First-principles data

r2SCAN gives A15 Ti₃Ir a site-averaged Ti spin moment (incl. induced contributions) of 0.42 μ_B.
r²SCAN+U+rVV10 predicts that CsAgMnBr₄ [P2₁/m] has a site-averaged Mn spin moment (incl. induced contributions) of 5 μ_B.
r²SCAN+rVV10 gives Re₂NS₂Cl₁₁ [C2/c] a site-averaged Re spin moment (incl. induced contributions) of 2 μ_B.
r²SCAN+U gives Cu₂VO₃(PO₄) [Cm] a site-averaged Cu spin moment (incl. induced contributions) of 1 μ_B.